Ta<sub>3</sub>MgC<sub>4</sub> [No. 221] by r2SCAN meta-GGA -> calculated E<sub>g</sub> 0.0 eV
ordered LiBeSb<sub>0.5</sub>As<sub>0.5</sub> [No. 156] by HSE06, on the structure from r2SCAN, of the electrons alone, at long wavelengths -> Δn (HSE06) 0.100, n (HSE06) 3.265
ZrK<sub>2</sub>Se<sub>3</sub> [No. 12] by r2SCAN meta-GGA -> calculated E<sub>g</sub> 1.8 eV
Nb<sub>2</sub>TaTe<sub>4</sub> [No. 11] by r2SCAN+rVV10 -> average volume per atom 26 A^3/atom